r2SCAN meta-GGA gives Gd3MnAlS7 [P6_3, No. 173] (for T = 300 K) a lattice thermal conductivity of 1.8 W m⁻¹ K⁻¹, a phonon thermal conductivity of the isotopically pure crystal of 1.8 W m⁻¹ K⁻¹, a κ_L at 100 nm grain size of 1.2 W m⁻¹ K⁻¹, a lattice thermal diffusivity (D_lat) of 0.99 mm²/s, a C_V per unit volume of 1.78 MJ/(m³ K) and a heat-capacity-weighted phonon–phonon linewidth in per cent of frequency of 2.4.